{"compound": "gas-phase dissociative ionization e⁻ + S(OiPr)2 → S(OiPr)⁺ + OiPr + 2 e⁻", "method": "CCSD(T)//ωB97X-D3(BJ)", "remark": "not checked against measurements", "E_th (thermochemical, 0 K) [eV]": 11.32}